{"compound": "Mg3HgSe4", "space_group": "Pmm2, No. 25", "method": "HSEsol", "CBM effective mass [mₑ]": 0.18}
{"compound": "HfZrTi2O8", "space_group": "Cm, No. 8", "system": "-2.4% isotropic strain within the (001) plane", "method": "PBEsol", "CBM effective mass [mₑ]": 1.05}
{"compound": "C26H18N4Ni", "space_group": "Cmc21", "system": "at 3 GPa", "method": "TM", "CBM effective mass [mₑ]": 2.08}
{"compound": "CuMn2NbO6", "space_group": "R3, No. 146", "method": "r2SCAN+rVV10", "CBM effective mass [mₑ]": 1.86}
{"compound": "RbKNaP", "space_group": "P63mc", "method": "SOGGA", "CBM effective mass [mₑ]": 0.12}
{"compound": "C3H9ClSi", "space_group": "P21/m, No. 11", "system": "+2% isotropic strain within the (100) plane", "method": "r2SCAN+D3(BJ)", "CBM effective mass [mₑ]": 0.54}
{"compound": "Si2C3", "space_group": "C2/m", "system": "-1% uniaxial strain along [100]", "method": "r2SCAN", "CBM effective mass [mₑ]": 0.57}
{"compound": "CdZn5Se4Te2", "space_group": "P31m, No. 157", "system": "biaxially strained by +1.6% in the (0001) plane, cell otherwise fixed", "method": "r2SCAN", "CBM effective mass [mₑ]": 0.12}